Simulation summary

At the r²SCAN+rVV10 level, ZnPdF₆(011̄2) covered by ZnO(101̄0) shows a separation work of 0.73 J m-2, a d_min (film–substrate) of 2.01 angstrom and an interface dipole (ID) of -1.54 eV.